Calculated properties

Q: What does r2SCAN give for La4Zn2InAl [R-3m]?
A: The mean Bader charge (La) is 1.15 e, the mean Bader charge (Zn) is -0.89 e, the mean Bader charge (In) is -1.41 e and the mean Bader charge (Al) is -1.40 e.

Task: estimate the r2SCAN result for IrAsP [P21/c].
Answer: mean Bader basin volume (Ir) 17.3 Å³, mean Bader basin volume (As) 17.0 Å³ and mean Bader basin volume (P) 15.1 Å³